First-principles data

Crystal & Case & Theory & Remark & Reaction energy relative to isolated adsorbed species, without coadsorbate interactions [eV] \\
\hline
reaction Ni(tmeda)* → Ni* + tmeda* on Ni/Si-terminated NiSi(010) (axes b < a < c) & tmeda: tetramethylethylenediamine & RPBE//rev-vdW-DF2 & this method puts whole depositions too far uphill & 0.40 \\